DFT results

crystal  case  method  remark  0 K thermochemical threshold energy [eV]
the gas-phase dissociative ionization e⁻ + SnMe3(acac) → SnMe3⁺ + acac + 2 e⁻  acac: acetylacetonato  r2SCAN-D4//ωB97X-D3(BJ)  not checked against measurements  9.56
gas-phase dissociative ionization e⁻ + CuCl(NCMe) → CuCl⁺ + MeCN + 2 e⁻  NCMe: acetonitrile  PBE0-D3(BJ)//ωB97X-D3(BJ)  not checked against measurements  11.76
gas-phase dipolar dissociation e⁻ + AlI → Al⁺ + I⁻ + e⁻  -  r2SCAN-D4//ωB97X-D3(BJ)  not checked against measurements  6.81
gas-phase ion-pair dissociation e⁻ + SnCl3(OH) → SnCl2(OH)⁺ + Cl⁻ + e⁻  -  CCSD(T)//ωB97X-D3(BJ)  not checked against measurements  8.57
gas-phase dissociative ionization e⁻ + InCl3(NHMe2) → InCl2(NHMe2)⁺ + Cl + 2 e⁻  -  PBE0-D3(BJ)//ωB97X-D3(BJ)  not checked against measurements  10.76
gas-phase ion-pair process e⁻ + SnF2(OH)2 → SnF2(OH)⁺ + OH⁻ + e⁻  -  ωB97M-V//ωB97X-D3(BJ)  not checked against measurements  11.35
gas-phase dissociative electron attachment e⁻ + MoMeCl5 → MoCl5⁻ + CH3  -  r2SCAN-D4//ωB97X-D3(BJ)  not checked against measurements  -3.45
the gas-phase dissociative electron attachment e⁻ + ZnCl(NMe2) → Zn(NMe2)⁻ + Cl  -  PBE0-D3(BJ)//ωB97X-D3(BJ)  not checked against measurements  3.18
the gas-phase dissociative electron attachment e⁻ + SnClBr → SnBr⁻ + Cl  -  B2GP-PLYP-D3(BJ)//ωB97X-D3(BJ)  not checked against measurements  2.51
gas-phase dissociative ionization e⁻ + MgEtCl → MgCl + C2H5⁺ + 2 e⁻  -  B2GP-PLYP-D3(BJ)//ωB97X-D3(BJ)  not checked against measurements  10.42
gas-phase dissociative electron attachment e⁻ + AlMe2(nPr) → AlMe2 + nPr⁻  -  CCSD(T)//ωB97X-D3(BJ)  not checked against measurements  3.38
O⁺ fragment ion production via e⁻ + RuO4 → RuO3 + O⁺ + 2e⁻ in the gas phase  -  ωB97M-V//ωB97X-D3(BJ)  not checked against measurements  17.05
gas-phase dissociative ionization e⁻ + Cu(OiPr) → Cu⁺ + OiPr + 2 e⁻  -  PBE0-D3(BJ)//ωB97X-D3(BJ)  not checked against measurements  10.40
gas-phase DI channel e⁻ + Nb(O)H → 2e⁻ + NbH⁺ + O  -  PBE0-D3(BJ)//ωB97X-D3(BJ)  not checked against measurements  14.50
gas-phase ion-pair process e⁻ + MoO(OH)2 → MoO(OH)⁺ + OH⁻ + e⁻  -  ωB97M-V//ωB97X-D3(BJ)  not checked against measurements; a ground state's spin is unsure  10.55
gas-phase dissociative attachment (e + MoCl3(NH2) → NH2⁻ + MoCl3)  -  CCSD(T)//ωB97X-D3(BJ)  not checked against measurements  2.35